Calculated properties

crystal	case	functional	remark	result
Ge-site-doped SiGe (F-43m) with 3.7×10²⁰ Sn atoms per cm³ (1.56% of that sublattice)	ordered alloy supercell, periodic charge-neutral doping, pristine r2SCAN lattice constants, SOC not included	TASK on r²SCAN geometries	not checked against measurements	host-band free-carrier count per dopant 0.00
amorphous SiO2 with 4.1 Si-CH3 per nm²	Ru atom (in O4Ru; bonded to 4 O) of reacted RuO4 (turned into CH3O4Ru (with CH3 from the slab, on Si)), coverage 0.69 per nm²	HSE06 ΔSCF on r²SCAN+rVV10 geometries	its lab check passed, but had no case like this; one small patch, and a learned potential made the glass; its calibration, in a metal, may not carry over; other products may be lower; less sure, as electrons probably drifted into a level that the hole pulls down; functionals disagree widely; less sure for a transition metal in a compound	Ru 3d5/2 core-level binding energy (CLBE, from the surface's pre-adsorption vacuum level, aligned to one measured peak) 291.91 eV
non-crystalline InGaZnO4	O atom (bonded to 2 In and 1 Ga; 3.80 Å from the defect) at an O vacancy holding two H (charge +2; as one H on metal and a hydroxyl; the missing O was bonded to 3 In; nearest metals In at 2.0 Å, In at 2.1 Å, In at 2.3 Å, Zn at 3.1 Å and In at 3.2 Å)	r2SCAN	such values missed their lab check; a learned potential made the glass	oxygen-17 quadrupolar coupling C_Q 5.11 MHz; asymmetry parameter η of the electric field gradient tensor 0.54
CF3 adsorbed on Si(100)-(2×1) with one OH and one H per dimer, all OH on the same side of the row	molecular adsorbate, areal density 0.85 nm⁻²	r²SCAN+rVV10	at best metastable, as a reacted form is lower in r2SCAN+rVV10; a bond of the surface opens; some Bader basins are ill defined	net charge of the adsorbed species by Bader partitioning -0.81 e
gas-phase ion-pair formation e⁻ + Ni(CO)3(NMe3) → Ni(CO)3⁻ + NMe3⁺ + e⁻	-	ωB97M-V//ωB97X-D3(BJ)	not checked against measurements	0 K thermochemical limit for the reaction 7.52 eV
(2×2)-O_hcp/Ru(0001) at θ_O = 0.25	surface Ru atom (bonded to 9 Ru, and to Cl of the adsorbate; 1.2 Å below the adsorbate-free surface's top heavy atom) beside intact adsorbed Si(nPr)Cl3, adsorbed at an areal density of 0.99/nm²	r²SCAN+rVV10	at best metastable, as a reacted form is lower	lower end of the Ru–Ru bond-length range 2.58 angstrom; length of the longest ruthenium–ruthenium bond 2.72 angstrom; surface–adsorbate Ru–Cl bond length 2.62 angstrom
reaction Ru(C6H6)(chd)* → Ru(cyclo[CCHCHCHCHCH])(chd)* + H* on Ru/Si-terminated CsCl-type RuSi(110)	chd: 1,3-cyclohexadiene	rev-vdW-DF2	this method puts whole depositions too far uphill	reaction energy for separately adsorbed reactants and products -1.32 eV
surface reaction Si2H6(ads) + Cl(ads) → SiH3SiH2(ads) + HCl(ads) on Mo(110) bearing 8.9 preadsorbed Cl per nm²	A = 1.12 nm²	harmonic transition-state theory on optB88-vdW//rev-vdW-DF2	the same calculation in rev-vdW-DF2 missed its lab check on clean surfaces' barriers; an adsorbed state may be short-lived; the layer rearranges into a higher form than its reference, and a lower one may exist; only an estimate, as no saddle converged	log₁₀(k1/s⁻¹), forward step, per site with θ = 1 for each adsorbed reactant, T = 200 °C -7.0; log₁₀(k1/s⁻¹), forward step, per site with θ = 1 for each adsorbed reactant, T = 300 °C -3.8; log₁₀(k1/s⁻¹), forward step, per site with θ = 1 for each adsorbed reactant, T = 400 °C -1.5; log10 kb (s⁻¹ per site, unit coverages) at 300 °C 2.4
gaseous Mg(O2CH)2⁺	doublet, rearranged, cation of: bis(formato)magnesium	ωB97X-D3(BJ)	-	distance between the closest pair of magnesium and oxygen atoms 1.924 angstrom
polar orthorhombic HfO2 (space group 29) with cation-site Ca at 3.12% and compensating O vacancies on 1.56% of the O sublattice	epitaxially strained to the (111) plane of the polar phase at -1% biaxial strain, in its own lowest-energy orientation, single Hf31CaO63 SQS	r²SCAN+rVV10	-	CN_eff(Ca) 5.9; mean Ca bond length 2.283 angstrom; CN_eff(Hf) 6.7; mean Hf bond length 2.122 angstrom; CN_eff(O) 3.4; mean O bond length 2.123 angstrom
the gas-phase reaction ScCl3 + H2O → ScCl2(OH) + HCl	-	CCSD(T)//PBE0-D3(BJ)	not checked against measurements	ΔrH(298 K) 21.8 kJ mol⁻¹
polar orthorhombic (Pca21) ZrO2 with Ce on 6.25% of the cation sites	(111) film at -1% biaxial strain, one quasi-random Zr30Ce2O64 cell	LDA	not checked against measurements	computed energy band gap (counting any defect levels) 2.2 eV